[harmonic transition-state theory on RPBE//rev-vdW-DF2] HF* → F* + H* on F-precovered Ir(211) (14.6 F atoms/nm²), 1.09 nm² cell (remark: an adsorbed state may be short-lived; the layer has a lower arrangement that the search missed; the layer rearranges into a higher form than its reference, and a lower one may exist; only an estimate, as no saddle converged): log10(kf/s⁻¹) at 200 °C = -10.2, log10(kf/s⁻¹) at 300 °C = -6.5, log10(kf/s⁻¹) at 400 °C = -4.0
[r2SCAN+rVV10] reduced-density amorphous SiO2, reaction Si-O + HF → Si-F + H-O of one molecule with one Si-O bond, at one 1.62 Å bond picked for a low transition state, with the attacked Si bonded to 4 O, and the leaving O to 2 Si at an angle of 129° to the bond (remark: barely checked against measurements; the glass is a bond-switching model; probably about 0.2 eV too low, to judge by coupled cluster on molecules; the attacked bond doesn't fully break): TS energy (relative to the isolated molecule and bare glass) = 0.35 eV, reaction barrier measured from the molecule's most stable state beside the bond = 0.72 eV
[PBE0-D3(BJ)//ωB97X-D3(BJ)] product complex of the gas-phase silylation Mo((CH3)3CN)2(N(CH3)2)2 + Si2H6 → Mo((CH3)3CN)2(N(CH3)2)(SiH3) + SiH3N(CH3)2, singlet (remark: not checked against measurements): enthalpy relative to the separated reactants at 298 K = -48.9 kJ mol⁻¹
[ωB97M-V/SMD//B3LYP-D4] SiHF-Si bond cleavage on model Si(100) (edge of a Si10 cage, H caps, etchant: OH⁻, solvent: water), 3 further explicit waters, etchant at 1 mol/L, associative path (remark: this method missed its lab check; no saddle was found, so a constrained structure stands in for it): ΔG(TS2, Si–Si cleavage) vs. separated reactants at 25 °C = -19.9 kJ mol⁻¹
[RPBE on rescaled r2SCAN geometries] molybdenum phosphide (MoP) (P-6m2), neutral Mo vacancy, removed Mo referred to the pure element (remark: not checked against measurements): E_f = 2.1 eV
[DFT (r2SCAN)] O vacancy with added H and OH near the interface of amorphous SiO2 on amorphous InGaZnO4 (model 2), 1.7 Å into the amorphous SiO2 from interface 1 (remark: one site in one model; a lower structure may be missing; not checked against measurements): binding energy (positive if bound) relative to a free H atom and a free OH radical (charge 0 before and after) = 8.22 eV, binding energy (positive if bound) relative to a free H atom and a free OH radical (Fermi level at the CBM of amorphous InGaZnO4) = 8.22 eV
[DLPNO-CCSD(T)/CBS//B3LYP-D4 plus ωB97M-V/SMD solvation] the aqueous cleavage of the Si-Si bond of Si(OH)3-SiH3 (a cluster model of silicon) by F⁻, 2 further explicit waters, etchant at 1 mol/L, associative path (remark: this method missed its lab check): G(reactant complex) − G(separated reactants) at 25 °C = 1.2 kJ mol⁻¹, ΔG‡(TS1) vs. separated reactants (Si–F formation, 25 °C) = 30.2 kJ mol⁻¹, ΔG for forming the first intermediate, an adduct, from the separate reactants at 25 °C = 11.6 kJ mol⁻¹, ΔG(TS2, Si–Si cleavage) vs. separated reactants at 25 °C = 40.7 kJ mol⁻¹, relative Gibbs energy ΔG of INT2 (bond cleaved, incoming group bound to the central atom, 25 °C, separated reactants as zero) = 7.5 kJ mol⁻¹, ΔG(separated reactants → H-transfer TS3) at 25 °C = 12.4 kJ mol⁻¹
[LAK + Boltzmann transport with a constant mean free path] β-LiSn, r2SCAN structure (remark: the same calculation in r2SCAN missed its lab check): ordinary low-field Hall coefficient RH for B ∥ a at 295 K (negative for electrons) = 5.71 ×10⁻¹⁰ m³/C, initial slope dρ_H/dB of the ordinary Hall resistivity at 295 K for B ∥ c (negative if electron-like) = 1.76 ×10⁻¹⁰ m³/C, direction-averaged initial slope dρ_H/dB of the ordinary Hall resistivity at 295 K (negative if electron-like) = 4.39 ×10⁻¹⁰ m³/C